Calculations on As₂BaPt₂ in I4/mmm with DFT (PBEsol) yield a density of states within about 0.4 eV of the Fermi energy of 0.457 states/eV per atom. With r2SCAN meta-GGA, we obtain for Cd incorporated on the Cu sublattice (CdCu) (site 2 of 2) in Cu₂GeTe₄Zn in I4̄ (doped with 25% cadmium) a power reflection coefficient at 589 nm of 29.12 %, an optical constant n at 589 nm of 3.155, an optical constant n at 193 nm of 1.568 and an extinction coefficient k at 193 nm of 2.150. Calculations on S incorporated on the O sublattice (S_O) (next to 1 V) in CaO₅V₂ in Pmmn (site fraction 1/20) with r2SCAN+rVV10 (remark: not the ground state) yield a net μ_spin per cell of 8 μ_B and a largest single-site spin moment (m_max) of 0.935 μ_B. Calculations on H₃Lu₃Se₂Te in R32 with SCAN+rVV10 yield an electron effective mass m* of 0.24 mₑ. Calculations on Cl₆Na₃Y in R3̄ with WC yield a directionally averaged hole effective mass (harmonic mean) of 1.237 mₑ. Calculations on C₃MoTaTi in C2/m with r2SCAN meta-GGA yield a density of states within about 0.4 eV of the Fermi energy of 0.376 states/eV per atom. With r2SCAN+D3(BJ), we obtain for the (010) surface of Ca₅O₆Zn in C2/m (film thickness 14.9 Å) a calculated minimum vertical band gap of 2.379 eV. Calculations on P₃SSc₈Te₃ in R3̄m with HISS yield a density of states within about 0.4 eV of the Fermi energy of 0.368 states/eV per atom. Calculations on the (111) surface of I₆MnRb₂ in Fm3̄m (film thickness 6.4 Å) with HISS yield a calculated energy gap of 0.52 eV. Calculations on Mg₁₄MnY in P6̄m2 with r2SCAN meta-GGA yield a density of states within about 0.4 eV of the Fermi energy of 0.481 states/eV per atom, an electron spin polarization in an energy window around E_F of -11.25 % and a largest single-site spin moment (m_max) of 4.188 μ_B. Calculations on the (010) surface of Ba2Y2O5 in C2/m (8.5 Å film) with r2SCAN+SOC yield a VBM depth below vacuum of 3.58 eV. With HSE06 hybrid DFT, we obtain for Hf2TaNi in P4/mmm a calculated energy gap of 0.00 eV. With r2SCAN+rVV10, we obtain for Hg incorporated on the Tl sublattice (HgTl) in Cl₄F₂SnTl₂ in C2/m (site fraction 1/8) a unit cell dimension a of 8.908 Å, a b lattice parameter of 9.878 Å, a unit cell dimension c of 6.605 Å, an average bond length at the dopant site (2 nearest neighbors) of 3.154 Å and a volumetric strain based on volume per atom of -1.276 %. Calculations on the (100) surface of CuGaNSr in P4/nmm (film thickness 7.5 Å) with HSE06 hybrid DFT yield a calculated energy gap of 0.00 eV. Calculations on Ba substituting for K (site 3 of 3) in K2SO3 in P-3m1 (1 in 12) with HISS (remark: doubtful: the cell's symmetry or starting geometry may have kept it from a lower structure) yield a calculated largest gap near E_F of 5.850 eV and a calculated HOMO-LUMO gap of 0.000 eV. Calculations on Mo₃PtSe₄Te₄ in R3m with r2SCAN meta-GGA yield a ΔE_f of -0.44 eV atom⁻¹. With DFT (PBEsol), we obtain for Au₂SeSiSrTe₃ in P1 a ΔE_f of -0.48 eV atom⁻¹. Calculations on Cd₃HgMg₄S₂Se₆ in Cm with HSE06 hybrid DFT yield a calculated energy gap of 1.82 eV. Calculations on CdK₂S₄Sn in C2 with r2SCAN+D3(BJ) yield an electron effective mass m* of 0.37 mₑ. Calculations on a 2D sheet of AsO₆SbU in Cm (number of layers: 1) with HLE16 (remark: doubtful) yield a VBM depth below vacuum of 7.84 eV. With PBEsol+DMFT, we obtain for CoLa₄Sb₂ in Cmmm a maximum dynamically screened moment of a d shell in the paramagnetic state of 0.047 μ_B, a largest instantaneous d-electron local moment of 1.372 μ_B and an effective mass enhancement of 1.036. Calculations on a (0001) film of Ti3W4 (about 13 Å thick ({111} on the underlying cubic axes), with Ta for the outermost W) with r2SCAN meta-GGA yield a density of states within about 0.2 eV of the Fermi energy of 1.276 states/eV per atom. Calculations on the (110) surface of SiN2 in Pa-3 (7.9 Å film) with DFT-LDA (remark: doubtful: it includes the strain energy of another functional's geometry) yield a surface energy of 4.98 J/m². Calculations on the (112̄0) surface of AlC₂Cr₄In in P6̄m2 (film thickness 4.3 Å) with r2SCAN meta-GGA (remark: doubtful: it includes the strain energy of another functional's geometry) yield a surface energy of 2.11 J/m².